First-principles data

formula; symmetry; method; lattice parameter a [Å]; length of lattice vector b [Å]; c-axis lattice parameter [Å]; mass density [g cm⁻³]; mean nearest-neighbor separation [Å]; ∠(a, c) of the conventional cell [°]
PdNi₂AgIn₆; #6; DFT-r2SCAN; 5.472; 4.526; 7.832; 8.740; 2.708; 90.84